formula, space group, case, method, longest B bond length in the first coordination shell [Å], ε_⊥ (normal to the (010) plane) [%]
Fe2CoNiB4, "Amm2, no. 38", "(010) biaxial strain, ε = +0.5%", PBEsol, 2.144, -0.589